Simulation summary

Task: estimate the DFT (r2SCAN) result for the cobalt disilicide(311) surface (Fm-3m) (fluorite-type structure, 16.0 Å slab, relaxed in the 1×1 cell, cut between atomic planes 0.40 Å apart, with Co outermost on one side and Si on the other, on the side cut with Co outermost, for the Si atom 0.45 Å below the outermost atom) (remark: may be of another magnetic state; r2SCAN probably overstates the clean faces' magnetism).
Answer: outward relaxation relative to the bulk-terminated position 0.38 Å, in-plane shift Δr∥ from the bulk lattice site 0.09 Å, partial charge from Bader analysis 0.19 e and d_min(Si-Co) 2.437 Å

Task: estimate the RPBE result for Ru_Al–V_Al defect complex in Ru2Al3 (I4/mmm) (remark: the same calculation in r2SCAN missed its lab check on diffusion in compounds; its lowest form is Ru vacancy plus 2 × Ru on Al's site; uses lower magnetic states in which it wasn't relaxed).
Answer: E_f,eff (300 °C, stoichiometric composition) 3.13 eV

Q: What does r²SCAN-D4/SMD//B3LYP-D4 give for N(CH3)4⁺-assisted Si–Ge cleavage by aqueous OH⁻ in the Si(GeH3)(OH)2-GeH3 model of SiGe (3 further explicit waters, etchant at 1 mol/L, its parts already together, associative path) (remark: this method missed its lab check)?
A: The G_rel of the product complex (25 °C, reference: infinitely separated reactants) is -114.2 kJ mol⁻¹.

Q: What does ωB97M-V with measured sublimation enthalpies and rev-vdW-DF2's formation energy of the solid give for the reaction Ni(CH2CHCH2)Cp(g) + SiH3N(CH3)2(g) → NiSi(s) + 8/5 CpH(g) + CH3NCH2(g) + 11/5 H2(g) (remark: this method missed its lab check)?
A: The enthalpy of reaction at 298 K is -0.64 eV.